DFT results

Calculations on hafnium replacing silicon neighboring carbon replacing silicon in α-quartz SiO$_{2}$ (charge 0, C1 symmetry, local vibrational mode: the 4th highest of 5, in a phonon gap) with r2SCAN meta-GGA (remark: the structure may be metastable in r2SCAN) yield a fractional contribution to the kinetic energy of the mode from one oxygen atom located 1.36 Å from the defect carbon of 0.04, a fraction of the mode's kinetic energy on a nearby Si atom (3rd largest contribution among 3 such atoms) of 0.03 and an angle between the c axis and the displacement of the defect C atom of 81 deg. With r2SCAN meta-GGA, we obtain for a nitrogen antisite on the silicon site in beta-Si$_{3}$N$_{4}$ (#176) (charge 0, C1 symmetry, local vibrational mode: the 2nd highest of 3 found about its light atoms, in a phonon gap) (remark: further local modes may be missing) a fraction of the mode's kinetic energy on an N atom 1.46 Å from the defect N (larger fraction of 2 such atoms) of 0.40, a KE(defect N)/KE(mode) of 0.15, a fractional contribution to the mode kinetic energy from the lesser contributor of 2 nitrogen atoms 1.46 Å from the defect's nitrogen of 0.05, a squared amplitude of the normalized mass-weighted eigenvector on a Si atom close to the defect of 0.04, a squared amplitude of the normalized mass-weighted eigenvector on a N atom close to the defect of 0.04 and a normalised kinetic energy distribution (KED) weight in the mode for a neighbouring N atom 1.44 Å away from the defect's N of 0.04.